{"compound": "gas-phase oxidative addition Ir(EtCp)(CO) + CH4 → IrH(EtCp)(CH3)(CO)", "method": "PW6B95-D3(BJ)//ωB97X-D3(BJ)", "remark": "the same calculation in ωB97M-V missed its lab check on transition metals' reaction enthalpies; strong spin-orbit coupling is left out", "ΔH of reaction at 298 K [kJ mol⁻¹]": -151.0}
{"compound": "P6₃mc phase of ZnO with 1.39% of its zinc atoms replaced by vanadium (5.9×10²⁰ cm⁻³)", "system": "periodic neutral impurities, r2SCAN lattice of the undoped host, spin-orbit coupling neglected", "method": "LAK on r2SCAN geometries", "remark": "not checked against measurements", "ΔE_VBM (doped minus undoped, host cores aligned) [eV]": -0.027, "VBM spectral weight [%]": 95, "V contribution to the valence band maximum [%]": 0.1, "exchange splitting of the valence band maximum (minority minus majority spin) [eV]": 0.002, "change in CBM energy due to doping, with the host atom cores as reference [eV]": 0.004, "Bloch spectral weight of the CB edge [%]": 100}
{"compound": "clean (0001) surface of titanium", "system": "C atom (in C5HF4O2; bonded to H and 2 C, and to 2 Ti of the surface) of reacted hexafluoroacetylacetone (enol) (split into C5HF4O2 (on Ti), 2 × F (on Ti) and H (on Ti)), adsorbate coverage of 0.84 per nm²", "method": "r2SCAN+rVV10", "remark": "other products may be lower", "length of the C–H bond [Å]": 1.09, "r(C-C) [Å]": 1.48, "smallest r(C–Ti) to a substrate atom [Å]": 2.46, "d_max(C–Ti_surf) [Å]": 2.60, "height along the surface normal, measured from the adsorbate-free slab's topmost heavy atom [Å]": 2.2}
{"compound": "one Sr atom on free-standing monolayer 1T-HfSe2 with one Se vacancy in the upper face", "method": "HSE06+rVV10 on r2SCAN+rVV10 geometries", "remark": "the same calculation in r2SCAN+rVV10 missed its lab check", "adsorption energy at the most stable site, relative to the isolated atom (positive = bound) [eV]": 3.24, "energy at the most stable site relative to an adatom on the pristine sheet [eV]": -0.06}
{"compound": "Si2N2O", "system": "recoiling O atom, sinoite structure, axes c < b < a, bonded to 2 Si, 200-atom cell at 0 K, kicked about 3° off [100], 18° from pointing at a bonded neighbour, on a line that passes 0.5 Å from the Si atom 1.6 Å ahead", "method": "r2SCAN molecular dynamics", "largest single-atom E_kin excluding the struck atom, following a recoil of 32.6 eV [eV]": 17.2, "largest single-atom E_kin excluding the struck atom, following a recoil of 35.7 eV [eV]": 18.9}
{"compound": "[Co(H2O)6]³⁺(aq) + Br⁻(aq) ⇌ [CoBr(H2O)5]²⁺(aq) + H2O", "method": "ωB97M-V/SMD//B3LYP-D4 with 12 explicit outer waters plus a DLPNO-CCSD(T) correction found without them", "remark": "the same calculation in ωB97M-V/SMD missed its lab check; the method's mean absolute error on like measurements is 2.3 log units; a large T1 diagnostic; a species may have a lower form", "base-10 logarithm of the binding constant K at 25 °C": 5.1}
{"compound": "CaF2", "space_group": "Fm-3m", "system": "interstitial F next to interstitial F, in its lowest form at each charge", "method": "r²SCAN", "remark": "the spin is unsure; not checked against measurements", "(+1/0) thermodynamic transition level above the valence band edge [eV]": 0.09, "dε(+1/0)/dP, referenced to the VBM [meV/GPa]": -19, "pressure coefficient of EC − ε(+1/0) [meV/GPa]": 86}
{"compound": "co-substituted antipolar Pbca-ZrO2 with Sc at a cation fraction of 3.12% and Cl at an anion fraction of 1.56%", "system": "relaxed lattice parameters and positions (zero stress), one Zr31ScO63Cl SQS, no configurational averaging", "method": "r2SCAN+rVV10", "Bader charge of Sc (average) [e]": 2.07, "Bader charge of Zr (average) [e]": 2.69, "Bader charge of O (average) [e]": -1.34, "Bader charge of Cl (average) [e]": -0.69}
{"compound": "Hf(NMe2)4 adsorbed on bare WC(0001), ending in W", "system": "coverage 1.14 per nm², reacted: split into HfC8H23N4 (on W) and H (on W), 1 C-H bond opened", "method": "rev-vdW-DF2", "remark": "the same calculation in r2SCAN+rVV10 missed its lab check; other products may be lower", "reactive adsorption energy relative to the gas-phase molecule (negative = exothermic) [eV]": -5.01}
{"compound": "amorphous In-Ga-Zn oxide (In:Ga:Zn = 3:1:1)", "system": "O atom (bonded to 3 In; 3.79 Å from the defect) at interstitial H (charge -1; as a hydroxyl; nearest metals In at 2.7 Å, In at 2.7 Å, In at 2.7 Å, In at 2.8 Å and Ga at 3.1 Å)", "method": "LAK on r2SCAN geometries", "remark": "such values missed their lab check; a learned potential made the glass; metals trap two of the electrons, and in HSE06 such forms are almost never as stable as charge +1; includes a lasting rearrangement of the glass", "C_Q (e²qQ/h) of ¹⁷O [MHz]": 5.52}
{"compound": "amorphous Ga-Zn oxide (Ga:Zn = 1:2)", "system": "O atom (bonded to 4 Zn at 1.89 to 2.12 Å), defect-free, quenched sample 4", "method": "LAK on r2SCAN geometries", "remark": "such values missed their lab check; a learned potential made the glass; the sign means little, as η is near 1", "C_Q (e²qQ/h) of ¹⁷O [MHz]": 2.01}
{"compound": "NiF2 surface with (110) orientation", "system": "reaction Ni* + F* + SiI4(g) → NiI* + SiFI3(g) at a top Ni atom (originally bonded to 5 F), surface area of 1.20 nm² per cell", "method": "rev-vdW-DF2//r2SCAN+rVV10", "remark": "not checked against measurements", "reaction energy for uptake of the ligand [eV]": -1.12}
{"compound": "F-modified m-ZrO2(001) with 7.5 nm⁻² bridge-bonded F, after 2:1 F-for-O substitution of 0.9 O nm⁻²", "system": "surface area of 1.07 nm² per cell", "method": "RPBE//r2SCAN+rVV10", "remark": "a rebuilt layer, which a real surface needn't reach", "shift of the vacuum level from the unmodified surface, relative to the potential deep in the slab [eV]": 0.28}
{"compound": "LaLuO3 perovskite", "system": "(111) film at 0% biaxial strain, space group Pnma, pseudocubic axes a ≤ b ≤ c, single domain at 0 K and fixed strain", "method": "r2SCAN+rVV10 with PBEsol's Born charges and ε∞", "remark": "not checked against measurements", "directionally averaged static relative permittivity εr": 29.6, "out-of-plane ε(0)": 30.5, "static dielectric tensor component εaa": 27.2, "εb(0)": 27.2, "zero-frequency relative permittivity for E ∥ c": 34.3}
{"compound": "wurtzite AlN", "space_group": "P63mc", "system": "B on Al's site next to Ca on Al's site, charge +1, spin 1, about C1 symmetry, nucleus: Al with 4 N at 1.84 to 1.92 Å, 1.88 Å from the atom with the most spin", "method": "r2SCAN on HSE06 geometries", "quadrupole coupling constant CQ(²⁷Al) [MHz]": -8.05, "∫(ρ↑ − ρ↓) dV over the atom's Voronoi cell [electrons]": -0.004}
{"compound": "amorphous 3:2:1 indium-gallium-zinc oxide", "system": "In atom (bonded to 5 O at 2.11 to 2.21 Å), pristine, quenched model 6", "method": "r2SCAN with semicore states", "remark": "such values missed their lab check, which had only other elements; a learned potential made the glass; the sign means little, as η is near 1", "¹¹⁵In NQCC (C_Q) [MHz]": 171}